First-principles data

We ran r2SCAN on molybdenum incorporated on the titanium sublattice in TiIr₃ [P6₃/mmc] (on 1 of 6 sublattice sites) and found that its electronic density of states near the Fermi level (within about 0.4 eV) is 0.661 states/eV per atom. When the (11-20) surface of In3Ga2As2Sb3 [R3m] (8.8 Å film) is calculated with HSE06, the calculated min. direct gap is 1.383 eV. We ran PBEsol on a neutral indium vacancy (next to 2 As and 2 P) in In₅N₂PAs₂ [Imm2] (periodic cell with 30 atoms) and found that its electronic density of states near the Fermi level (within about 0.4 eV) is 0.271 states/eV per atom. We ran optB88-vdW on vanadium incorporated on the gold sublattice in delta-AuSn (on 1 of 16 sublattice sites) and found that its spin polarization near the Fermi level is 6.88 % and its maximum local spin moment is 2.520 Bohr magnetons. We ran PBEsol on Mo substituting for Mn in Heusler Co2MnGa [Fm-3m] (1 in 8) and found that its electronic density of states near the Fermi level (within about 0.4 eV) is 0.589 states/eV per atom, its spin polarization near the Fermi level is 62.77 %, its total spin moment ms of the cell is 31.26 Bohr magnetons and its maximum local spin moment is 2.759 Bohr magnetons. When Al substituting for Sn (site 2 of 2) in Sn3Sb2Se6 [P-31m] (1 in 9) is calculated with PET-OMat-S (machine-learned potential), the substitution energy is 0.0 eV. When a (100) film of Pt₂Al (~11 Å thick, outermost Pt replaced by Pd) is calculated with HISS, the calculated energy band gap is 0.0 eV. We ran HSE06 on a neutral oxygen self-interstitial in NaNiAsO₄ [P1̄] (periodic cell with 42 atoms) and found that its largest host-atom relaxation distance is 1.042 Å.